Calculated properties

## amorphous indium gallium zinc oxide with an atomic ratio of In:Ga:Zn = 2:1:2, In atom (bonded to 5 O; to 6 O without the defect; 2.58 Å from the defect) at an O vacancy holding one H (charge +1; as H on metal; the missing O was bonded to 3 In; nearest metals In at 2.1 Å, In at 2.1 Å, In at 2.6 Å, In at 3.3 Å and Zn at 3.5 Å)
HSE06 on r2SCAN geometries results
remark: such values missed their lab check, which had only other elements; a learned potential made the glass
nuclear quadrupole interaction constant C_Q(¹¹⁵In): -326 MHz

## In₂O₃ (amorphous), In atom (bonded to 5 O at 2.06 to 2.24 Å), pristine, quenched model 2
r2SCAN with semicore states results
remark: such values missed their lab check, which had only other elements; a learned potential made the glass
nuclear quadrupole interaction constant C_Q(¹¹⁵In): 200 MHz

## amorphous indium gallium zinc oxide with an atomic ratio of In:Ga:Zn = 4:1:1, In atom (bonded to 5 O at 2.05 to 2.19 Å), pristine, quenched model 2
HSE06 on r2SCAN geometries results
remark: such values missed their lab check, which had only other elements; a learned potential made the glass; the sign means little, as η is near 1
nuclear quadrupole interaction constant C_Q(¹¹⁵In): 84 MHz

## amorphous indium gallium zinc oxide with an atomic ratio of In:Ga:Zn = 1:4:1, In atom (bonded to 6 O; 3.96 Å from the defect) at an O vacancy holding one H (charge +1; as H on metal; the missing O was bonded to 1 In and 2 Ga; nearest metals Ga at 1.7 Å, Ga at 1.9 Å, In at 2.2 Å, Ga at 3.4 Å and In at 3.4 Å)
LAK on r2SCAN geometries results
remark: such values missed their lab check, which had only other elements; a learned potential made the glass
nuclear quadrupole interaction constant C_Q(¹¹⁵In): -129 MHz

## amorphous InGaZnO4 (cooled at 270 K/ps), In atom (bonded to 5 O; 3.42 Å from the defect) at an O vacancy holding two H (charge +2; as one H on metal and a hydroxyl; the missing O was bonded to 1 In, 1 Ga and 2 Zn; nearest metals Ga at 1.8 Å, In at 2.1 Å, Zn at 2.4 Å, Zn at 2.5 Å and In at 3.5 Å)
r²SCAN results
remark: such values missed their lab check, which had only other elements; a learned potential made the glass
nuclear quadrupole interaction constant C_Q(¹¹⁵In): -99 MHz
EFG tensor asymmetry: 0.39

## amorphous indium gallium zinc oxide with an atomic ratio of In:Ga:Zn = 1:3:2, In atom (neighbours O at 2.05, 2.06 and 2.21 Å; H at 1.73 Å; nearest metal Ga at 3.05 Å; 1.73 Å from the defect) at interstitial H (charge -1; as H on metal; nearest metals In at 1.7 Å, Zn at 1.9 Å, Ga at 2.3 Å, Ga at 2.9 Å and In at 3.3 Å)
HSE06 on r2SCAN geometries results
remark: such values missed their lab check, which had only other elements; a learned potential made the glass; usually not the lowest form at this charge
nuclear quadrupole interaction constant C_Q(¹¹⁵In): 400 MHz
EFG tensor asymmetry: 0.86

## amorphous In-Zn mixed oxide with a molar In-to-Zn ratio of 1:1, In atom (bonded to 6 O; 3.67 Å from the defect) at interstitial H (charge -1; as H on metal; nearest metals Zn at 1.7 Å, In at 1.8 Å, Zn at 2.5 Å, In at 2.8 Å and Zn at 3.3 Å)
HSE06 on r2SCAN geometries results
remark: such values missed their lab check, which had only other elements; a learned potential made the glass; usually not the lowest form at this charge
nuclear quadrupole interaction constant C_Q(¹¹⁵In): -256 MHz

## amorphous indium gallium zinc oxide with an atomic ratio of In:Ga:Zn = 3:1:2, In atom (bonded to 5 O and 1 H; to 6 O without the defect; 2.15 Å from the defect) at an O vacancy holding two H (charge 0; as two H on metals; the missing O was bonded to 4 In; nearest metals In at 1.9 Å, In at 2.2 Å, In at 2.4 Å, In at 2.4 Å and Ga at 3.4 Å)
r²SCAN results
remark: such values missed their lab check, which had only other elements; a learned potential made the glass
nuclear quadrupole interaction constant C_Q(¹¹⁵In): 216 MHz
EFG tensor asymmetry: 0.79